Computed values

compound & symmetry & system & method & remark & result \\
\hline
Mg$_5$CaSe$_6$ & C2/m, monoclinic & - & DFT (r2SCAN) & - & hole mass (harmonic mean over directions) 0.415 m_e \\
Ba$_2$SbH & P4/nmm, tetragonal & - & hybrid DFT (HSE06) & - & hole mass (harmonic mean over directions) 0.358 m_e \\
Ti$_3$ZrSi$_4$O$_{16}$ & C2, monoclinic & - & DFT (r2SCAN) & - & hole mass (harmonic mean over directions) 1.552 m_e; energy of mixing from ZrSiO4 and TiSiO4 in the I41/a structure 13.37 meV/atom \\
GaAl$_4$N$_3$As$_2$ & P1, triclinic & - & MS-PBEl & doubtful & hole mass (harmonic mean over directions) 1.466 m_e \\
RhLiSe$_2$ & P-3m1, trigonal & - & DFT (PBEsol) & - & hole mass (harmonic mean over directions) 0.583 m_e; shear modulus (Hill average) 35.99 GPa; Young's modulus (Hill average) 90.76 GPa; elastic constant C11 148.8 GPa; elastic constant C12 54.16 GPa \\
AuCuRb$_{10}$O$_4$Te$_2$ & I4/mmm, tetragonal & - & PBEsol+D3(BJ) & doubtful & hole mass (harmonic mean over directions) 2.869 m_e \\
UO$_2$Cl$_2$ & R-3m, rhombohedral & - & r2SCAN+D3(BJ) & doubtful & hole mass (harmonic mean over directions) 2.435 m_e \\
SbSeCl & R-3m, rhombohedral & atomically thin sheet, 5 monolayers & rVV10 & - & hole mass (harmonic mean over directions) 0.963 m_e \\
ZnSnS$_2$ & Cm, monoclinic & atomically thin sheet, 3 monolayers & rVV10 & - & hole mass (harmonic mean over directions) 4.085 m_e \\
ZnSrO$_2$ & P3$_1$21, trigonal & - & r2SCAN+D3(BJ) & - & hole mass (harmonic mean over directions) 2.520 m_e \\
CdIn$_2$GeSe$_4$ & I-42m, tetragonal & - & rMS-RPBEl & doubtful: the gap is so narrow that the bands may be inverted & hole mass (harmonic mean over directions) 0.532 m_e \\
GaAl$_3$In$_2$As$_4$Sb$_2$ & P1, triclinic & - & r2SCAN+rVV10 & - & hole mass (harmonic mean over directions) 0.164 m_e; energy of mixing from InAl2As2Sb and InGa2As2Sb in the Cm structure -2.525 meV/atom \\
CdAt$_2$ & Fdd2, orthorhombic & - & HISS+SOC & - & hole mass (harmonic mean over directions) 0.280 m_e \\
RhBaO$_6$I & P312, trigonal & - & mBEEF & - & hole mass (harmonic mean over directions) 4.408 m_e \\
RuTa$_2$ZrBa$_4$O$_{12}$ & R-3m, rhombohedral & - & DFT (PBEsol) & doubtful & hole mass (harmonic mean over directions) 7.268 m_e \\
PtSn$_4$S$_8$Se$_2$ & Cm, monoclinic & - & rVV10 & - & hole mass (harmonic mean over directions) 0.397 m_e; shear modulus (Hill average) 20.79 GPa; Young's modulus (Hill average) 52.48 GPa; Poisson's ratio (Hill average) 0.262 \\
Ga$_3$InSe$_3$S & Pm, monoclinic & atomically thin sheet, 2 monolayers & rVV10 & - & hole mass (harmonic mean over directions) 1.961 m_e \\
AlGa$_2$B$_2$As$_5$ & R3m, rhombohedral & - & DFT (r2SCAN) & - & hole mass (harmonic mean over directions) 0.188 m_e \\
In$_3$Hg$_2$ZnP$_3$S$_3$ & Cm, monoclinic & - & DFT (r2SCAN) & - & hole mass (harmonic mean over directions) 0.207 m_e; energy of mixing from HgInPS and ZnInPS in the R3m structure -5.347 meV/atom \\
VInO$_4$-V & - & - & DFT (PBEsol) & - & hole mass (harmonic mean over directions) 1.129 m_e \\
CdBeGe$_2$As$_4$ & I-4, tetragonal & - & WC & doubtful: the gap is so narrow that the bands may be inverted & hole mass (harmonic mean over directions) 0.070 m_e \\
Sn$_2$SiGe$_3$Se$_{12}$ & P1, triclinic & - & PBEsol+D3(BJ) & doubtful & hole mass (harmonic mean over directions) 1.116 m_e \\
Al$_2$Ga$_3$InN$_6$ & C2, monoclinic & - & DFT (PBEsol) & - & hole mass (harmonic mean over directions) 0.459 m_e; shear modulus (Hill average) 97.42 GPa; Young's modulus (Hill average) 247.9 GPa; Poisson's ratio (Hill average) 0.272; Vickers hardness (empirical estimate) 14.71 GPa \\
GaInCdSe$_2$Te$_2$ & C2, monoclinic & - & hybrid DFT (HSE06) & - & hole mass (harmonic mean over directions) 0.304 m_e \\
SnCaTeO$_6$ & P312, trigonal & - & rMS-RPBEl & - & hole mass (harmonic mean over directions) 3.800 m_e \\
Al$_4$BaO$_7$ & P6$_3$/m, hexagonal & - & DFT (r2SCAN) & doubtful & hole mass (harmonic mean over directions) 3.694 m_e \\
Ag$_3$NaRa$_2$Si$_2$S$_8$ & P2, monoclinic & - & DFT (PBEsol) & - & hole mass (harmonic mean over directions) 0.618 m_e; median energy of the optical transitions 5.850 eV \\
HgB$_2$C$_8$N$_8$ & P-3m1, trigonal & - & r2SCAN+D3(BJ)+SOC & doubtful & hole mass (harmonic mean over directions) 5.617 m_e \\
Cu3AgZn2Zr2Se8 & C2 & - & DFT (PBEsol) & - & hole mass (harmonic mean over directions) 0.792 m_e; median energy of the optical transitions 3.236 eV; energy of mixing from Cu2ZnZrSe4 and Ag2ZnZrSe4 in the Fmm2 structure -0.810 meV/atom \\
BiTl$_2$LaSe$_4$ & P2/m, monoclinic & - & hybrid DFT (HSE06) & - & hole mass (harmonic mean over directions) 0.349 m_e \\
Hf$_2$SeS$_3$ & Pm, monoclinic & - & rVV10 & - & hole mass (harmonic mean over directions) 0.459 m_e; shear modulus (Hill average) 20.16 GPa; Young's modulus (Hill average) 51.30 GPa; energy of mixing from HfS2 and HfSe2 in the R-3m structure 1.686 meV/atom; Poisson's ratio (Hill average) 0.272 \\
TaNbSnO6 & C2 & - & DFT (PBEsol) & - & hole mass (harmonic mean over directions) 0.975 m_e; highest zone-centre vibration of the computed cell 890.5 cm⁻¹; energy of mixing from Ta2SnO6 and Nb2SnO6 in the C2/c structure 0.391 meV/atom \\